LaRhIn$_{3}$ [Pnma, no. 62] by r²SCAN -> mean net atomic charge of La from Bader analysis 1.41 e, mean net atomic charge of Rh from Bader analysis -1.11 e, mean net atomic charge of In from Bader analysis -0.10 e
K$_{3}$La(BO$_{3}$)$_{2}$ [Pnnm, no. 58] by r²SCAN -> m*$_{h}$,∥c 1.6 m0, m*$_{h}$,b 2.0 m0, hole effective mass along the a axis 8.1 m0
YNiAl$_{6}$ [P4/mmm, no. 123] by r²SCAN -> shear elastic modulus 62.8 GPa, modulus of elasticity in tension 154 GPa, lateral contraction ratio ν 0.23, density 3.61 g/cm^3, bulk modulus 95.3 GPa, Ranganathan–Ostoja-Starzewski anisotropy index 0.14
Zr2CuB2 [Cmmm] by r²SCAN -> small-sphere absorption in water over the 400–700 nm range 14 μm²/μm³, small-sphere absorption in water over the 700–1350 nm range 8.1 μm²/μm³
Sc2TiNi9 [P4/mmm] by r²SCAN -> DOS(E$_{F}$) 0.68 per eV per atom
Mg2Co3Cu [R-3m] by r²SCAN -> n(Co 3d) per atom summed over filled states 7.9, band center ε_3d − E$_{F}$ of occupied Co states -2.38 eV, n(Cu 3d) per atom summed over filled states 9.8, band center ε_3d − E$_{F}$ of occupied Cu states -3.29 eV
Ag$_{2}$MnV$_{2}$Te$_{6}$ [C2/m, no. 12] by r2SCAN+rVV10 -> mean net atomic charge of Ag from Bader analysis 0.27 e, mean net atomic charge of Mn from Bader analysis 0.89 e, mean net atomic charge of V from Bader analysis 1.14 e, mean net atomic charge of Te from Bader analysis -0.62 e
LaPd$_{2}$SnSb [P4/nmm, no. 129] by r²SCAN -> N_5d(E$_{F}$) of La in states/(eV·La atom) 0.46, N_4f(E$_{F}$) of La in states/(eV·La atom) 0.10, N_4d(E$_{F}$) of Pd in states/(eV·Pd atom) 0.21, N_5s(E$_{F}$) of Sn in states/(eV·Sn atom) 0.068, N_5p(E$_{F}$) of Sn in states/(eV·Sn atom) 0.28, N_5s(E$_{F}$) of Sb in states/(eV·Sb atom) 0.026
Y$_{6}$AlSe$_{3}$S$_{2}$ [C2/m, no. 12] by r²SCAN -> mean Y Bader volume 16.3 Å^3, mean Al Bader volume 33.8 Å^3, mean Se Bader volume 31.8 Å^3, mean S Bader volume 28.1 Å^3
LiTl$_{2}$AlF$_{6}$ [Fm$\bar{3}$m, no. 225] by r²SCAN -> ΔE(VB1–VB2) 0.00 eV
ZnSiP [Cm, no. 8] by r2SCAN+rVV10 -> plasma frequency 0.70 eV, Fermi velocity v$_{F}$ (rms) 3.44 ×10⁵ m/s, interconnect figure of merit ρλ 356 ×10⁻¹⁶ Ω m², lowest plasma frequency ω$_{p}$ 0.47 eV, highest plasma frequency ω$_{p}$ in any direction 0.97 eV, resistivity × MFP along the best axis 206 ×10⁻¹⁶ Ω m²
CaAg2Ga6 [Immm] by r²SCAN -> EFG tensor eigenvalue V$_{zz}$ for Ca -1.15 ×10²¹ V/m², η$_{Q}$(Ca) 0.79, magnitude of C$_{Q}$(Ca) 1.14 MHz, highest pure quadrupole resonance frequency of calcium 0.228 MHz, EFG tensor eigenvalue V$_{zz}$ for Ag -3.70 ×10²¹ V/m², η$_{Q}$(Ag) 1
RhIrSe$_{6}$ [P$\bar{1}$, no. 2] by r²SCAN -> ε$_{2}$^inter(0.5 eV) 3.2, ε$_{2}$^inter(0.75 eV) 7.2, ε$_{2}$^inter(1 eV) 11, ε$_{2}$^inter(1.25 eV) 13, ε$_{2}$^inter(1.5 eV) 14, ε$_{2}$^inter(2 eV) 19
Sr$_{2}$Pd$_{3}$PtAl$_{4}$ [P$\bar{4}$m2, no. 115] by r²SCAN -> E$_{form}$ -0.83 eV atom⁻¹
ordered Cs$_{0.5}$Li$_{3.5}$P$_{2}$O$_{7}$ [P$\bar{1}$, no. 2] by r²SCAN -> ΔE$_{hull}$ 1 meV atom⁻¹, crystal binding energy relative to isolated atoms 5.04 eV atom⁻¹, density 2.81 g/cm^3
NaCl-type BaS by r2SCAN+rVV10 -> 11 component of the elastic stiffness tensor in Voigt notation 106 GPa, 12 component of the elastic stiffness tensor in Voigt notation 17.1 GPa, 44 component of the elastic stiffness tensor in Voigt notation 18.6 GPa
Cu$_{2}$Fe$_{3}$V(PO$_{4}$)$_{6}$ [P1, no. 1] by r2SCAN+U -> ΔE$_{hull}$ 49 meV atom⁻¹, density 3.54 g/cm^3
TaNi$_{7}$As$_{2}$ [I4/mmm, no. 139] by r²SCAN -> magnitude of C$_{Q}$(As) 21.0 MHz, highest pure quadrupole resonance frequency of arsenic 10.5 MHz
La2AgAl7 [P4mm] by r²SCAN -> ħω_p (intraband, unscreened) 2.53 eV, smallest eigenvalue of the unscreened plasma frequency tensor 2.03 eV, lowest plasmon energy 13.23 eV, plasmonic quality factor −ε$_{1}$/ε$_{2}$ at 633 nm 0.14, solar absorptivity of the opaque material 37 %, T$_{lum}$ (film thickness 10 nm) 17 %
RbNdHgTe3 [Cmcm] by r2SCAN+rVV10 shifted to the HSE06 gap (remark: 4f levels left out) -> computed absorption onset relative to the band gap 0.21 eV, lowest photon energy with direct absorption coefficient α$_{dir}$ ≥ 10 μm⁻¹ 2.45 eV, direct optical absorption coefficient α at λ = 589 nm 4.1 per μm, ideal PCE at 0.5 μm absorber thickness (direct transitions only) 24.5 %
ZrTiNb4 [P2/m] by r²SCAN -> K$_{0}$ 137 GPa
C12H12N4 [C2/c] by r²SCAN -> E$_{g}$ (r2SCAN, no SOC) 1.27 eV
NaInTe [Cmcm, no. 63] by r2SCAN + spin-orbit coupling -> valence-band spin splitting 0.00 meV, α (VB spin splitting) 0.00 eV Å, conduction-band spin splitting Δ$_{c}$ 0.00 meV, spin-splitting strength α in the conduction band 0.00 eV Å
Na4MgTeO6 [C2] by HSE -> computed VBM–CBM gap 4.60 eV